DFT results

Fm-3m Cu(100) on Pnma Cs2S(100) | r2SCAN+rVV10 (remark: this method failed a lab check: work of separation) | work of separation (WoS) 0.356 J m⁻²
P-3m1 PtS2(0001) on P3121 Te(10-10) | r2SCAN+rVV10 | work of separation (WoS) 0.291 J m⁻² | closest atomic contact across the interface 3.22 Å | interface dipole potential step ΔV 0.319 eV